2H-MoS2 (P63/mmc) with Sb on 2.08% of the S sites (7.7×10²⁰ cm⁻³), bulk layered crystal, periodic array of neutral dopants, at the undoped r2SCAN+rVV10 lattice, no spin-orbit coupling | r2SCAN on r2SCAN+rVV10 geometries (remark: not checked against measurements) | Fermi energy below the valence band edge for jellium doping of the pure host to the same hole density: 0.380 eV
1.56 at.% V-substituted Ge (Fd-3m, impurity density 6.8×10²⁰ cm⁻³), periodically repeated neutral dopants, lattice constants fixed at the undoped r2SCAN values, no SOC, L-point conduction band edge | LAK on r2SCAN geometries (remark: not checked against measurements) | Fermi energy below the valence band edge for jellium doping of the pure host to the same hole density: 0.321 eV
Si3Ge:Be (P-4m2, [Be] = 7.5×10²⁰ cm⁻³, 6.25% of Ge sites), neutral dopants arranged periodically in an ordered alloy, fixed undoped r2SCAN cell, without spin-orbit interaction | r2SCAN meta-GGA (remark: not checked against measurements) | valence band maximum relative to the Fermi level: 0.408 eV | E_C − E_F: 0.898 eV
bulk Ge (Fd-3m) containing Be_Ge defects at a site fraction of 1.56% (6.8×10²⁰ cm⁻³), periodically repeated neutral dopants, lattice constants fixed at the undoped r2SCAN values, no SOC, L-point conduction band edge | HSE06 on r2SCAN geometries (remark: not checked against measurements) | energy of the VBM above the Fermi level for the undoped host at the same hole concentration, assuming rigid bands: 0.489 eV | DOS(E_F) of the pristine host under equivalent rigid-band hole doping: 4.7e+21 per eV per cm³
F-43m CdTe host with nitrogen incorporated at 6.25% of the tellurium lattice positions (9.0×10²⁰ cm⁻³), periodically arranged neutral impurities, cell dimensions from r2SCAN+rVV10 for the undoped crystal, no spin-orbit interaction | TASK on r2SCAN geometries (remark: not checked against measurements) | Fermi energy below the valence band edge for jellium doping of the pure host to the same hole density: 0.198 eV
AlSb (F-43m) with Zn on 3.12% of the Al sites (5.4×10²⁰ cm⁻³), periodic array of neutral dopants, at the undoped r2SCAN+rVV10 lattice, no spin-orbit coupling | HSE06 on r2SCAN geometries (remark: not checked against measurements) | Fermi energy below the valence band edge for jellium doping of the pure host to the same hole density: 0.180 eV
GaAlAs2:Be (P-4m2, [Be] = 3.4×10²⁰ cm⁻³, 3.12% of Al sites), neutral dopants arranged periodically in an ordered alloy, fixed undoped r2SCAN cell, without spin-orbit interaction | LAK on r2SCAN geometries (remark: not checked against measurements) | Fermi energy below the valence band edge for jellium doping of the pure host to the same hole density: 0.120 eV
InAlP2:Be (P-4m2, [Be] = 3.4×10²⁰ cm⁻³, 3.12% of In sites), neutral dopants arranged periodically in an ordered alloy, fixed undoped r2SCAN cell, without spin-orbit interaction | LAK on r2SCAN geometries (remark: not checked against measurements) | valence band maximum relative to the Fermi level: 0.136 eV | E_C − E_F: 2.459 eV
F-43m InSb host with calcium incorporated at 3.12% of the indium lattice positions (4.5×10²⁰ cm⁻³), periodically arranged neutral impurities, cell dimensions from r2SCAN+rVV10 for the undoped crystal, no spin-orbit interaction | r2SCAN meta-GGA (remark: not checked against measurements) | valence band maximum relative to the Fermi level: 0.173 eV | E_C − E_F: 0.362 eV
heavily silicon-doped AlSb (F-43m, 1.1×10²¹ dopant atoms/cm³ on 6.25% of the antimony sites), periodically arranged neutral impurities, cell dimensions from r2SCAN+rVV10 for the undoped crystal, no spin-orbit interaction | HSE06 on r2SCAN geometries (remark: not checked against measurements) | energy of the VBM above the Fermi level for the undoped host at the same hole concentration, assuming rigid bands: 0.277 eV | DOS(E_F) of the pristine host under equivalent rigid-band hole doping: 6.1e+21 per eV per cm³
F-43m InSb host with magnesium incorporated at 3.12% of the indium lattice positions (4.5×10²⁰ cm⁻³), periodically arranged neutral impurities, cell dimensions from r2SCAN+rVV10 for the undoped crystal, no spin-orbit interaction | TASK on r2SCAN geometries (remark: not checked against measurements) | energy of the VBM above the Fermi level for the undoped host at the same hole concentration, assuming rigid bands: 0.210 eV | DOS(E_F) of the pristine host under equivalent rigid-band hole doping: 3.4e+21 per eV per cm³
GaAlAs2:Zn (P-4m2, 12.5% of Al sites, [Zn] = 1.4×10²¹ cm⁻³), neutral dopants arranged periodically in an ordered alloy, fixed undoped r2SCAN cell, without spin-orbit interaction | r2SCAN meta-GGA (remark: not checked against measurements) | energy of the VBM above the Fermi level for the undoped host at the same hole concentration, assuming rigid bands: 0.287 eV | DOS(E_F) of the pristine host under equivalent rigid-band hole doping: 7.6e+21 per eV per cm³
F-43m InSb host with tin incorporated at 3.12% of the antimony lattice positions (4.5×10²⁰ cm⁻³), periodically arranged neutral impurities, cell dimensions from r2SCAN+rVV10 for the undoped crystal, no spin-orbit interaction | TASK on r2SCAN geometries (remark: not checked against measurements) | energy of the VBM above the Fermi level for the undoped host at the same hole concentration, assuming rigid bands: 0.210 eV | DOS(E_F) of the pristine host under equivalent rigid-band hole doping: 3.4e+21 per eV per cm³
heavily carbon-doped GaP (F-43m, 1.5×10²¹ dopant atoms/cm³ on 6.25% of the phosphorus sites), regularly spaced neutral dopants, constrained to the pristine r2SCAN cell, no SO coupling | r2SCAN meta-GGA (remark: not checked against measurements) | energy of the VBM above the Fermi level for the undoped host at the same hole concentration, assuming rigid bands: 0.335 eV | DOS(E_F) of the pristine host under equivalent rigid-band hole doping: 7.3e+21 per eV per cm³
GaAlAs2:Cd (P-4m2, 12.5% of Al sites, [Cd] = 1.4×10²¹ cm⁻³), neutral dopants arranged periodically in an ordered alloy, fixed undoped r2SCAN cell, without spin-orbit interaction | HSE06 on r2SCAN geometries (remark: not checked against measurements) | energy of the VBM above the Fermi level for the undoped host at the same hole concentration, assuming rigid bands: 0.292 eV | DOS(E_F) of the pristine host under equivalent rigid-band hole doping: 7.4e+21 per eV per cm³
F-43m ZnSe host with nitrogen incorporated at 1.56% of the selenium lattice positions (3.4×10²⁰ cm⁻³), regularly spaced neutral dopants, constrained to the pristine r2SCAN cell, no SO coupling | r2SCAN meta-GGA (remark: not checked against measurements) | valence band maximum relative to the Fermi level: 0.086 eV | E_C − E_F: 1.862 eV
InAlP2:Cd (P-4m2, 12.5% of In sites, [Cd] = 1.4×10²¹ cm⁻³), neutral dopants arranged periodically in an ordered alloy, fixed undoped r2SCAN cell, without spin-orbit interaction | r2SCAN meta-GGA (remark: not checked against measurements) | energy of the VBM above the Fermi level for the undoped host at the same hole concentration, assuming rigid bands: 0.297 eV | DOS(E_F) of the pristine host under equivalent rigid-band hole doping: 9.4e+21 per eV per cm³
InAlP2:Mg (P-4m2, [Mg] = 3.4×10²⁰ cm⁻³, 3.12% of Al sites), neutral dopants arranged periodically in an ordered alloy, fixed undoped r2SCAN cell, without spin-orbit interaction | TASK on r2SCAN geometries (remark: not checked against measurements) | energy of the VBM above the Fermi level for the undoped host at the same hole concentration, assuming rigid bands: 0.155 eV | DOS(E_F) of the pristine host under equivalent rigid-band hole doping: 4.1e+21 per eV per cm³
F-43m InSb host with cadmium incorporated at 1.56% of the indium lattice positions (2.3×10²⁰ cm⁻³), periodically arranged neutral impurities, cell dimensions from r2SCAN+rVV10 for the undoped crystal, no spin-orbit interaction | r2SCAN meta-GGA (remark: not checked against measurements) | valence band maximum relative to the Fermi level: 0.126 eV | E_C − E_F: 0.228 eV
heavily germanium-doped GaSb (F-43m, 1.1×10²¹ dopant atoms/cm³ on 6.25% of the antimony sites), periodically arranged neutral impurities, cell dimensions from r2SCAN+rVV10 for the undoped crystal, no spin-orbit interaction | HSE06 on r2SCAN geometries (remark: not checked against measurements) | energy of the VBM above the Fermi level for the undoped host at the same hole concentration, assuming rigid bands: 0.386 eV | DOS(E_F) of the pristine host under equivalent rigid-band hole doping: 4.7e+21 per eV per cm³
heavily arsenic-doped ZnTe (F-43m, 1.1×10²¹ dopant atoms/cm³ on 6.25% of the tellurium sites), periodically arranged neutral impurities, cell dimensions from r2SCAN+rVV10 for the undoped crystal, no spin-orbit interaction | TASK on r2SCAN geometries (remark: not checked against measurements) | energy of the VBM above the Fermi level for the undoped host at the same hole concentration, assuming rigid bands: 0.258 eV | DOS(E_F) of the pristine host under equivalent rigid-band hole doping: 6.8e+21 per eV per cm³
CdTe (F-43m) with Li on 3.12% of the Cd sites (4.5×10²⁰ cm⁻³), periodic array of neutral dopants, at the undoped r2SCAN+rVV10 lattice, no spin-orbit coupling | r2SCAN meta-GGA (remark: not checked against measurements) | energy of the VBM above the Fermi level for the undoped host at the same hole concentration, assuming rigid bands: 0.126 eV | DOS(E_F) of the pristine host under equivalent rigid-band hole doping: 5.4e+21 per eV per cm³
AlAs (F-43m) with Cd on 3.12% of the Al sites (6.8×10²⁰ cm⁻³), periodic array of neutral dopants, at the undoped r2SCAN lattice, no spin-orbit coupling | LAK on r2SCAN geometries (remark: not checked against measurements) | Fermi energy below the valence band edge for jellium doping of the pure host to the same hole density: 0.146 eV
SiGe (F-43m) with Zn on 3.12% of the Ge sites (7.3×10²⁰ cm⁻³), ordered alloy, periodic array of neutral dopants, at the undoped r2SCAN lattice, no spin-orbit coupling | TASK on r2SCAN geometries (remark: not checked against measurements; the Fermi level is uncertain) | valence band maximum relative to the Fermi level: 0.430 eV | E_C − E_F: 1.351 eV